We ran mBEEF on As substituting for Se in Ag2ZnGeSe4 (I-4) (1 in 16) (remark: doubtful: it includes the strain energy of another functional's geometry) and found that its substitutional energy is 1.27 eV.

When P substituting for S (site 1 of 3) in a sheet of TaWS3Se (1 in 18) is calculated with r2SCAN+SOC (remark: doubtful: it includes the strain energy of another functional's geometry), the substitutional energy is 1.93 eV.

We ran vdW-DF3-opt1 on Ge-site Ga (site 4 of 4) in Sn₅Ge₇ (P4̄m2) (sublattice concentration 1/14) and found that its substitutional energy is -0.03 eV.

When Ir-site Fe in IrGe₄ (P3₁21) (sublattice concentration 1/6) is calculated with r2SCAN meta-GGA, the substitutional energy is 1.68 eV.